## Nb6Mo (space group #148)
DFT-LDA results
density of states within about 0.2 eV of the Fermi level: 1.221 states/eV per atom